DFT results

Crystal & Theory & Result \\
\hline
oxygen on a monolayer of Re on Co on Ru(0001) & RPA (GPAW, free layers: 2, k points: 12, layers: 4, spin orbit: False) & ΔE_ads(O, 1/2 → 1 ML) -3.33 eV \\
P-for-Si substitution at plane 4, site 1 (4-fold coordinated by Si) in a-Ti₀.₃₃Si₀.₆₇-on-Si contact sample 3 & r2SCAN (our DFT code, on VASP's structure) & segregation energy with respect to a bulk site -0.43 eV; ΔSBH for electrons -0.930 eV \\
Si(001)/SiO₂ interface model A, Si migration path CH₂-Si(4+)-O (one O replaced by CH₂, around #19, Si-O-Si 144 and 155 deg) & HSE06 (CP2K, on relaxed structures, arrangements: 3) & energy after the jump minus energy before 0.710 eV \\
oxygen on a monolayer of Co on Ni(111) at +1% strain & the mean of r2SCAN and BEEF-vdW & energy of adsorption of oxygen at 1/4 ML surface coverage -2.70 eV; ΔΦ at 1/4 ML 0.54 eV; E(swapped) − E(unswapped) for the top two layers under oxygen 0.059 eV/atom \\